Within r2SCAN (CP2K, relaxed), interfacial B hopping in Si(001)/SiO$_{2}$ (model B, q = +1, path Si⁰-Si¹⁺-O, entry 66: r(Si-Si) = 2.44 Å, θ(Si-O-Si) = 167°) is found to have a migration barrier of 1.09 eV.
Within r²SCAN, tin replacing silicon at site 3 (surrounded by 4 Ti and 2 Si) in atomic plane 1 of sample 7 of an amorphous Ti$_{0.50}$Si$_{0.50}$ contact on silicon is found to have a volume added by the dopant of 5.91 Å³, an energy left once the dopant is taken out of 0.0018 eV and a volume change left once the dopant is taken out, in size of 0.13 Å³.
Se substituting for Ge in plane 4 (site 3, 1 Ge and 3 Si neighbors) at the a-Ti$_{0.33}$(Si,Ge)0.67/Si$_{0.5}$Ge$_{0.5}$ interface, sample 4 was studied in r²SCAN, where its volume added by the dopant equals 5.04 Å³, its energy left once the dopant is taken out equals 0.00079 eV and its volume change left once the dopant is taken out, in size equals 0.21 Å³.
a Σ13(320) grain boundary in Rh with S at interstitial site 1, Si at the roomy substitutional site and P at the tight substitutional site was studied in HSE06 (our DFT code, on a learned potential's structure, coarse mesh), where its segregation energy per defect equals -1.08 eV and its boundary energy equals -0.31 J/m².
Within r2SCAN (VASP, unrelaxed, k points: 4), P for Si in plane 3 (site 1, with 4 Si as neighbours) at a contact of amorphous Ti0.33Si0.67 on Si, sample 3 is found to have a segregation energy from the bulk of -0.43 eV and a shift of the electron barrier of -0.740 eV.
Within r2SCAN (our DFT code, on a learned potential's structure), a (11-22) grain boundary in Ru with C for its tight atom is found to have a specific resistance of 0.84 fΩ m².
Within RPA (GPAW, k points: 12), oxygen adsorbed on Mo(110) strained by -2% is found to have a O adsorption energy from 1/2 to 1 ML of -3.46 eV.
the Cu Σ11(113) grain boundary with C at interstitial site 1, C substituted at the loose site and P substituted at the tight site in a 3-fold supercell was studied in PET-MAD (a learned potential), where its segregation energy per defect equals -0.53 eV and its excess volume equals 1.04 Å.
sample 4 of the Si/amorphous Y$_{0.33}$Si$_{0.67}$ junction with Si replaced by P at site 3 of the film (neighbour shell of 3 Y and 3 Si) was studied in HSE06 + SOC, where its segregation energy from the bulk equals -1.23 eV and its shift of the electron barrier equals 0.117 eV.
Within r2SCAN (CP2K, on a learned potential's structure, f shell: True, mesh ang: 28, transmission mesh ang: 130), a Σ5(310) grain boundary in W with F in hole 1 is found to have a specific resistance of 1.439 fΩ m².
Within r²SCAN, In for Ge in plane 3 (site 4, with 1 Ti, 1 Ge and 3 Si as neighbours) at a contact of amorphous Ti0.33(Si,Ge)0.67 on Si0.5Ge0.5, sample 4 is found to have a volume added by the dopant of 6.50 Å³, an energy left once the dopant is taken out of 0.00042 eV and a volume change left once the dopant is taken out, in size of 0.081 Å³.
Within LDA (SIESTA, on a learned potential's structure, single-ζ, mesh ang: 28, reach ang: 10, transmission mesh ang: 130), a Σ3(112) GB in pure Cu is found to have a specific resistance of 0.101 fΩ m².